DFT results

Mn4Co3CuZn8 [#69] by DFT (PBEsol) -> density of states within about 0.4 eV of the Fermi level 0.634 states/eV per atom, spin polarisation near the Fermi level -46.40 %, largest spin moment on one atom 2.985 μB
YFe4Ge2 [#136] by HSE06 hybrid DFT -> theoretical band gap 0.0 eV
PbFCl-type NdSF (001), 6.8 Å film by r2SCAN meta-GGA -> surface energy 0.6 J/m²
LaNiSiN [#129], neutral Ni vacancy defect, 32-atom cell by PBEsol+DMFT -> largest lasting moment of a d shell in the paramagnet 0.063 μB, largest instantaneous moment of a d shell 0.992 μB
Pb4Sn3S5Se2 [#8], neutral antisite S on the Pb sublattice (site 1 of 4), 42-atom cell, from the pure elements by GAM (remark: doubtful: it includes the strain energy of another functional's geometry) -> defect formation energy 2.0 eV
Cs2InCrI6 (110) [#225], 8.3 Å film by HSE06 hybrid DFT (remark: not the ground state) -> largest spin moment on one atom 3.312 μB
Ta3Al (010) [#63], 4.7 Å film by r2SCAN meta-GGA -> density of states within about 0.2 eV of the Fermi level 0.940 states/eV per atom
Fe3Co5 [#99], Ga dopant on a Co site (site 1 of 5), 1 in 20 by MACE-MPA-0 (machine-learned potential) -> substitution energy -0.3 eV
TiCoAl [Cmcm], (001) surface, 10.0 Å film by MACE-MPA-0 (machine-learned potential) -> surface energy 1.9 J/m²
Zn3Al2Zr3N8 [Cm], neutral Zr vacancy (site 2 of 2), 32-atom cell, from the pure elements by DFT (PBEsol) -> defect formation energy 9.6 eV
CoMoAs2 (10-10) [#194], 14.8 Å film by OFR2 (remark: doubtful: it includes the strain energy of another functional's geometry) -> surface energy 1.7 J/m²
WC-type TaN, Ni dopant on a Ta site, 1 in 18 by MACE-MPA-0 (machine-learned potential) -> substitution energy 2.7 eV
TiPtS3Se [#8] by r²SCAN+D3(BJ) -> shear modulus (Hill average) 25.36 GPa, Young's modulus (Hill average) 63.44 GPa, Poisson's ratio (Hill average) 0.251
Zr2Nb2CN3 (11-20) [#160], 4.8 Å film by SevenNet-0 (machine-learned potential) -> surface energy 2.1 J/m²
AlB2 (10-11) [#191], 6.1 Å film by SCAN+rVV10 -> work function 4.6 eV
MgGeF4 [#1], two-dimensional (2D) nanosheet, 2 layers by HSEsol -> electron affinity 1.7 eV